Calculated properties

Formula; Symmetry; Case; Functional; Remark; Result
GeP2Zn; Pmm2, no. 25; -; GGA-PBEsol; -; "median optical transition energy 3.865 eV; relative energy E_rel (reference: I-42d ordering) 25.07 meV/atom"
FH6NSi; R3m, no. 160; at 1 GPa; r²SCAN+D3(BJ); -; median optical transition energy 10.84 eV
Cu2ZnSiSe4; Pmn21; at 0.5 GPa; GGA-PBEsol; -; median optical transition energy 4.281 eV
H4Si; C2/c, no. 15; -; r²SCAN+D3(BJ); -; median optical transition energy 9.073 eV
chalcopyrite CuGaSe2; I-42d; +1.6% biaxial strain in the (110) plane; r²SCAN; -; "median optical transition energy 4.042 eV; energy difference ΔE with respect to the unstrained lattice 4.466 meV/atom; average in-plane normal stress (+ tensile, − compressive) 2.058 GPa"
B3 MgTe; -; -1.5% uniaxial strain along [111]; GGA-PBEsol; -; "median optical transition energy 4.863 eV; energy difference ΔE with respect to the unstrained lattice 1.078 meV/atom; uniaxial stress σ (positive in tension) -0.628 GPa"
Cs2SnCl4I2; I4/mmm; -; DFT-LDA; -; median optical transition energy 6.996 eV
wurtzite-derived beta-CuGaO2; -; -; mBEEF; -; median optical transition energy 4.751 eV
GeO4Sr2; I4/mmm, no. 139; -; r²SCAN; -; median optical transition energy 10.11 eV
Ca2Ga2O5; Ima2, no. 46; +2.4% uniaxial strain along [010], other dimensions held; GGA-PBEsol; -; "median optical transition energy 8.462 eV; energy difference ΔE with respect to the unstrained lattice 4.648 meV/atom; uniaxial stress σ (positive in tension) 5.455 GPa"
AlGaSe2; P-6m2, no. 187; -; HSE06+BSE; -; median optical transition energy 4.990 eV
Ca2N4SrW; Pmn2_1, no. 31; -; r²SCAN; -; median optical transition energy 6.534 eV
Rb2SnH5F; I4mm; -; GGA-PBEsol; -; median optical transition energy 7.096 eV
Li3BiSe4; I-42m; -; r²SCAN; -; median optical transition energy 3.936 eV
Ge2In2O5; P-3m1, no. 164; -; SG4; -; median optical transition energy 3.811 eV
SZn; P6_3/mmc, no. 194; -; GGA-PBEsol; -; median optical transition energy 5.751 eV
GeO4Pb2; I4/mmm, no. 139; -; HSE06+BSE; -; median optical transition energy 5.942 eV
Al2SSeTe; P1, no. 1; -; TASK; -; median optical transition energy 7.181 eV
GeO4Ti; I-4m2, no. 119; -; GGA-PBEsol; -; "median optical transition energy 6.787 eV; total energy minus that of the C2/m configuration in which 25% of pairs are unlike 1.713 meV/atom"
Mo3O12W; Cm, no. 8; -; r²SCAN+rVV10; -; median optical transition energy 5.984 eV
α-O2Te; -; -; HSE06+BSE; -; median optical transition energy 5.866 eV
Ba2Li2STeF2; P4mm; -; rev-vdW-DF2; -; median optical transition energy 5.850 eV
O11Sr4Zr4; Amm2, no. 38; -; GGA-PBEsol; -; median optical transition energy 4.352 eV
H2LaO4Yb; Pm, no. 6; -2.4% biaxial strain in the (100) plane, other dimensions held; r²SCAN; 4f levels left out; "median optical transition energy 10.57 eV; energy difference ΔE with respect to the unstrained lattice 11.94 meV/atom; average in-plane normal stress (+ tensile, − compressive) -6.673 GPa"